First-principles data

compound, symmetry, method, formation enthalpy [eV/atom], measured
trigonal ScAg3GaBi3, P3m1, r2SCAN+rVV10, -0.16, -
trigonal CsLiCl2, P3121, PBE0, -2.05, -
monoclinic Ni2ZrO5, P21/c, r2SCAN+U, -1.97, -
orthorhombic ZnZrO3, Pca21, DFT-r2SCAN, -2.87, -
W2CuSn, P3, DFT-r2SCAN, 0.07, -
hexagonal LaF3, P63/m, DFT-r2SCAN, -4.46, LaF3 (P-3c1): formation enthalpy = -1700 kJ/mol
trigonal SnMo3SiN5, P-3, r2SCAN+rVV10, -0.73, -
orthorhombic ThWN3, Pnma, DFT-r2SCAN, -1.32, -
tetragonal CaLa2Te4, I-42d, DFT-r2SCAN, -1.87, -
tetragonal SrLa4Ni2N5, I4/mmm, DFT-r2SCAN, -1.16, -
orthorhombic SnSiP2, P212121, r2SCAN+rVV10, 0.00, -
triclinic MnTi2GeO6, P1, r2SCAN+U, -2.54, -